ScGaO3 (space group Pnma, orthorhombic) / r2SCAN meta-GGA / field gradient Vzz (Sc) -4.66 ×10²¹ V/m² / field gradient's asymmetry (Sc) 0.86 / quadrupole coupling size (Sc) 24.8 MHz / highest NQR line (Sc) 4.89 MHz / field gradient Vzz (Ga) 3.14 ×10²¹ V/m² / field gradient's asymmetry (Ga) 0.87
Ti7Sn4 (space group R-3m, rhombohedral) / r2SCAN meta-GGA / plasma frequency 1.58 eV / rms Fermi velocity 1.95 ×10⁵ m/s / resistivity times mean free path 43.0 ×10⁻¹⁶ Ω m² / lowest plasma frequency 0.71 eV / highest plasma frequency 1.88 eV / resistivity times mean free path along best axis 31.8 ×10⁻¹⁶ Ω m²
RuCuAl2 (space group P4/mmm, tetragonal) / r2SCAN meta-GGA / field gradient Vzz (Ru) 3.73 ×10²¹ V/m² / field gradient's asymmetry (Ru) 0.00 / quadrupole coupling size (Ru) 41.5 MHz / highest NQR line (Ru) 12.4 MHz / field gradient Vzz (Cu) -4.87 ×10²¹ V/m² / field gradient's asymmetry (Cu) 0.00
N2TeSe2 (space group C2/m, monoclinic) / r2SCAN+rVV10 shifted to the HSE06 gap / refractive index at 589 nm (perpendicular to the ab plane) 3.45 / refractive index at 589 nm (along b) 5.16 / refractive index at 589 nm (along a) 5.16